First-principles data

crystal; symmetry; method; remark; ΔE_f [eV/atom]
C3H7SbO2; P-1; vdW-DF2; doubtful: it includes the strain energy of another functional's geometry; -0.3
C42H24N16Te2; P-1; optB86b-vdW; doubtful: it includes the strain energy of another functional's geometry; 0.2